{"compound": "monoclinic HfO2", "space_group": "P21/c", "system": "Nb on Hf's site next to Zr on Hf's site, charge 0, spin 1/2, about C1 symmetry, nucleus: O with 1 Nb at 2.04 Å, 1 Zr at 2.04 Å and 1 Hf at 2.14 Å, 2.04 Å from the atom with the most spin", "method": "PBEsol on HSE06 geometries", "a_iso(¹⁷O) [MHz]": 4.31, "¹⁷O anisotropic hfi parameter (A∥ − a)/2 [MHz]": -3.25, "net unpaired spin inside the atomic Voronoi polyhedron [electrons]": 0.035}
{"compound": "alpha-Al2O3", "space_group": "No. 167", "system": "complex formed by a Mg atom occupying an Al lattice site and Cu at an interstitial site, charge -1, spin 1/2, about C3 symmetry, nucleus: O with 3 Al at 1.79 to 1.85 Å and 1 Mg at 2.20 Å, 1.79 Å from the atom with the most spin, mean of 3 alike", "method": "HSE", "remark": "this charge is never the stable one", "a_iso(¹⁷O) [MHz]": -30.9, "¹⁷O anisotropic hfi parameter (A∥ − a)/2 [MHz]": -2.68, "nuclear quadrupole coupling constant of ¹⁷O [MHz]": 2.84, "EFG asymmetry parameter η": 0.63, "net unpaired spin inside the atomic Voronoi polyhedron [electrons]": 0.018, "spin-up minus spin-down s occupation in the atom's PAW sphere [electrons]": 0.003}
{"compound": "monoclinic ZrO2", "space_group": "P21/c", "system": "F on O's site next to La on Zr's site, charge +1, spin 1/2, on the O site with 3 Zr at a mean 2.09 Å, about C1 symmetry, nucleus: O with 2 Zr at 2.06 to 2.12 Å, 1 O at 2.10 Å and 1 La at 2.36 Å, with the most spin", "method": "DD-PBE0 on HSE06 geometries", "remark": "a lower, rearranged state exists", "a_iso(¹⁷O) [MHz]": -53.7, "¹⁷O anisotropic hfi parameter (A∥ − a)/2 [MHz]": -78.7, "nuclear quadrupole coupling constant of ¹⁷O [MHz]": -7.93, "net unpaired spin inside the atomic Voronoi polyhedron [electrons]": 0.478}
{"compound": "HfZrO4", "space_group": "No. 7", "system": "complex formed by a F atom occupying an O lattice site and a Sr atom occupying a Hf lattice site, polar orthorhombic phase, Hf and Zr in alternate (001) planes, charge 0, spin 1/2, on the O site with 2 Hf and 1 Zr at a mean 2.11 Å, about C1 symmetry, nucleus: O with 2 Hf at 2.12 to 2.19 Å, 1 O at 2.26 Å and 1 Zr at 2.26 Å, with the most spin", "method": "HSE", "remark": "this charge is never the stable one; the defect's images may have set the spin's place", "a_iso(¹⁷O) [MHz]": -60.0, "¹⁷O anisotropic hfi parameter (A∥ − a)/2 [MHz]": -81.8, "nuclear quadrupole coupling constant of ¹⁷O [MHz]": -7.59, "EFG asymmetry parameter η": 0.06, "net unpaired spin inside the atomic Voronoi polyhedron [electrons]": 0.509, "spin-up minus spin-down s occupation in the atom's PAW sphere [electrons]": 0.011}
{"compound": "monoclinic Ga2O3", "system": "complex formed by a Fe atom occupying a Ga lattice site and a Zn atom occupying a Ga lattice site, charge 0, spin 2, on the Ga site with 4 O at a mean 1.84 Å and the Ga site with 6 O at a mean 2.00 Å, about C1 symmetry, nucleus: O with 2 Ga at 1.85 to 1.94 Å and 1 Fe at 1.96 Å, 1.96 Å from the atom with the most spin", "method": "DD-PBE0 on HSE06 geometries", "a_iso(¹⁷O) [MHz]": -17.9, "¹⁷O anisotropic hfi parameter (A∥ − a)/2 [MHz]": -3.19, "nuclear quadrupole coupling constant of ¹⁷O [MHz]": 4.68, "net unpaired spin inside the atomic Voronoi polyhedron [electrons]": 0.144}